We ran PBEsol with a finer k-mesh on r2SCAN+rVV10 geometries on a shorted KNbO<sub>3</sub>-based FeCAP (P4mm phase, (001) orientation) with Ir(001) electrodes (17 cation planes thick, ending in KO, fcc Ir strained to fit the film, abrupt single-domain model) (remark: the same calculation in r2SCAN+rVV10 missed its lab check; carriers spilled into the film in r2SCAN+rVV10, so barriers and fields reflect a pinned band edge, not the interface; includes any change in the interface's bonding) and found that its ΔΦ<sub>B</sub> for electrons (P away from electrode − P toward electrode) is 0.40 eV.